r²SCAN+rVV10 predicts that InBiTeS2 [P21/m] has an avg. Bader charge (Bi) of 1.21 e, an avg. Bader charge (In) of 1.23 e, an avg. Bader charge (Te) of -0.58 e and an avg. Bader charge (S) of -0.92 e. DFT (r2SCAN) gives AlCoSc [Pnma] an avg. Bader charge (Sc) of 1.49 e, an avg. Bader charge (Co) of -2.58 e and an avg. Bader charge (Al) of 1.08 e.